First-principles data

| crystal | theory | remark | result |
|---|---|---|---|
| amorphous Zn50Ge29W16Hf5 oxide | r²SCAN+rVV10 | a learned potential made the glass | material density 5.685 g/cm3; E-modulus 74.7 GPa; average number of nearest neighbors per cation 4.56; average bond length 1.914 angstrom; formation energy relative to the pure elements -1.93 eV per atom |
| amorphous silicon potassium boron oxide (Si₀.₆₂K₀.₂₉B₀.₀₉O₁.₅₂) | r²SCAN | a learned potential made the glass | εs 5.26 |
| amorphous Ge₃Sb₄S₃ | r²SCAN with HSE06's shift | a learned potential made the glass | refractive index at 1550 nm 4.600 |
| amorphous Fe-B-C (10 at.% B and 9 at.% C, balance Fe) | r²SCAN | a learned potential made the glass | material density 7.365 g/cm3; average CN 12.2; average bond length 2.479 angstrom; formation energy relative to the pure elements 0.121 eV per atom |
| amorphous Si₀.₃₉₄C₀.₆₀₆:H (6 at.% H, ρ = 2.506 g/cm³) | r²SCAN+rVV10 | a learned potential made the glass | E-modulus 227 GPa; average bond length 1.846 angstrom; formation energy relative to the pure elements 0.339 eV per atom; pressure (−Tr(σ)/3) -5.3 GPa |
| amorphous silicon aluminum potassium oxide (Si₀.₅₇Al₀.₃K₀.₁₃O₁.₆₅₅) | r²SCAN with HSE06's shift | a learned potential made the glass | computed optical band gap (Tauc) 6.54 eV; refractive index at 633 nm 1.501 |
| amorphous W58B37Co5 | r²SCAN | a learned potential made the glass | material density 15.59 g/cm3; average CN 11.5; average bond length 2.581 angstrom; formation energy relative to the pure elements 0.0422 eV per atom |
| amorphous Te-Si-S-P (23 at.% Si, 20 at.% S and 7 at.% P, balance Te) | r²SCAN+rVV10 | a learned potential made the glass | material density 3.997 g/cm3; E-modulus 16.5 GPa; average CN 2.58; average bond length 2.444 angstrom; formation energy relative to the pure elements -0.142 eV per atom |